compound & space group & case & functional & remark & result \\
\hline
orthorhombic distrontium silicide & - & Y-on-Sr substitution, Wyck. 4c, x/a = 0.15, y/b = 0.25, z/c = 0.58 & HSE06 & further charges may be stable & (+/0) CTL above the VBM 0.82 eV; (+/0) CTL below the CBM 0.00 eV \\
tetragonal rutile tin dioxide & - & F-on-O substitution neighboring a N-on-O substitution & r²SCAN & F_O–N_O(+6) can rearrange into a lower defect; F_O–N_O(+6) may not be converged; F_O–N_O(+5) may not be converged; the host may rearrange around F_O–N_O(+5); the host may rearrange around F_O–N_O(+6) & (6+/5+) CTL above the VBM -0.84 eV \\
beta-Si3N4 & P63/m & B on Si's site next to Mg on Si's site & PBE0 & the host may rearrange around B_Si–Mg_Si(+1) & (+/0) CTL above the VBM 0.56 eV \\
β-tellurium trioxide & - & Cl-on-O substitution & r2SCAN with HSE06 band edges & - & (+/0) CTL above the VBM 2.88 eV; (+/0) CTL below the CBM 0.05 eV \\
triclinic C$_{19}$H$_{13}$BrO$_3$S & P-1, #2 & N-on-O substitution, lattice site 2i, frac. coords [0.28, 0.72, 0.01] & DD-RSH-CAM & further charges may be stable & (0/−) CTL above the VBM 2.17 eV; (0/−) CTL below the CBM 2.62 eV \\
orthorhombic tin telluride & Pnma, #62 & F-on-Te substitution & HSE06 & - & (+/0) CTL above the VBM 0.47 eV; (+/0) CTL below the CBM 0.00 eV \\
monoclinic RbZnH$_2$Se$_2$O$_6$Cl & P2/c, #13 & O-site vacancy, on the 4g position, fractional coordinates 0.03, 0.22, 0.93 & HSE06 & - & (2+/+) CTL above the VBM 1.79 eV; (2+/+) CTL below the CBM 4.11 eV; (+/0) CTL above the VBM 2.18 eV; (+/0) CTL below the CBM 3.72 eV \\
tetragonal Sc$_2$Sr$_3$O$_6$ & I4/mmm, #139 & Sr on the Sc site & r2SCAN with HSE06 band edges & - & (+/0) CTL above the VBM 0.65 eV; (+/0) CTL below the CBM 3.40 eV; (0/−) CTL above the VBM 0.84 eV; (0/−) CTL below the CBM 3.21 eV \\